DFT results

crystal	case	theory	remark	Ru 3d5/2 binding energy (referenced to the Fermi level, calibrated to one measured line) [eV]	XPS chemical shift of Ru 3d5/2 from the substrate component [eV]
Ru(0001), with a quarter layer of O in hcp hollows (2×2)	surface Ru atom (bonded to 9 Ru, and to O of the adsorbate; 1.2 Å below the adsorbate-free surface's top heavy atom) beside intact adsorbed EtCOOH, coverage 0.99 per nm²	PBEsol ΔSCF on r2SCAN+rVV10 geometries	its lab check passed, but had no case like this	279.80	-0.19